Calculated properties

Q: What does HSE12s give for SnGeSe2S in P21 (remark: doubtful: it includes the strain energy of another functional's geometry)?
A: The ΔH_mix relative to SnGeSe3 (P21/c) and SnGeS3 (P21/c) is 2.590 meV/atom.

Q: What does HSE12s give for Sn2Ge2SeS5 in P21 (remark: doubtful: it includes the strain energy of another functional's geometry)?
A: The ΔH_mix relative to SnGeSe3 (P21/c) and SnGeS3 (P21/c) is 1.215 meV/atom.

Task: estimate the PET-MAD-S 1.6 (machine-learned potential) result for Sn4Ge4Se7S5 in P1 (remark: doubtful: it includes the strain energy of another functional's geometry).
Answer: ΔH_mix relative to SnGeSe3 (P21/c) and SnGeS3 (P21/c) 5.053 meV/atom